Calculated properties

Q: What does HSE give for the (101) facet of tetragonal Tb2O2Te (#139) (thickness t = 3.7 Å) (remark: doubtful: it includes the strain energy of another functional's geometry)?
A: The surface energy γ is 0.69 J/m2.